Calculated properties

## C18H30Ag6N4O18S2 [P-1]
r2SCAN+rVV10 results
bulk modulus: 25 GPa